Computed values

According to r²SCAN + transition-state theory with r²SCAN vibrations, the vacancy left by removing one Ti atom from the Si/Ti-terminated (010) surface of FeB-type TiSi (unreconstructed) (remark: this method missed its lab check on pure metals' adatoms; may include the magnetism of the slab's underside; uses lower magnetic states in which it wasn't relaxed; this ideal face wouldn't be stable in equilibrium) has a log10 of the surface-defect hopping diffusivity in cm²/s at 300 °C, parallel to [001] of -15.7, a log10 of the surface diffusion coefficient for mass transport times layer thickness, δD_s in cm³/s, at 100 °C along [001] for the stoichiometric crystal of -37.8, a log10 of the surface diffusion coefficient for mass transport times layer thickness, δD_s in cm³/s, at 300 °C along [001] for the stoichiometric crystal of -27.6 and a log10 of the surface diffusion coefficient for mass transport times layer thickness, δD_s in cm³/s, at 400 °C along [001] for the stoichiometric crystal of -24.8. According to RPBE + transition-state theory with r²SCAN vibrations, the Si adatom on Ni/Si-terminated fluorite NiSi2(110) (unreconstructed) (remark: the same calculation in r2SCAN missed its lab check on pure metals' adatoms; this ideal face wouldn't be stable in equilibrium) has a log10 of the defect diffusivity perpendicular to [-110] in cm²/s at 300 °C of -8.8. At the PBEsol + transition-state theory with r²SCAN vibrations level, the Al vacancy on the Al-terminated (101) surface of D0_22 Al3Ta (ideal surface with the energetically preferred termination) (remark: the same calculation in r2SCAN missed its lab check on pure metals' adatoms; this ideal face wouldn't be stable in equilibrium) shows a log10 of the defect diffusivity perpendicular to [010] in cm²/s at 300 °C of -10.4, a base-10 logarithm of the surface mass-transport coefficient δD in cm³ s⁻¹ across [010] at 100 °C, stoichiometric material of -28.7, a base-10 logarithm of the surface mass-transport coefficient δD in cm³ s⁻¹ across [010] at 300 °C, stoichiometric material of -22.2 and a base-10 logarithm of the surface mass-transport coefficient δD in cm³ s⁻¹ across [010] at 400 °C, stoichiometric material of -20.4. At the r²SCAN + transition-state theory with r²SCAN vibrations level, Rh-Si divacancy in Rh2Si (Pnma) (remark: this method missed its lab check on diffusion in compounds; a lower path may exist) shows a log10 of the defect diffusion coefficient along the c axis in cm²/s at 300 °C of -13.3.